Computed values

At the HSE06 level, Pt4La2MgCa3 (C222, orthorhombic) shows a density of states within about 0.4 eV of the Fermi energy of 0.466 states/eV per atom.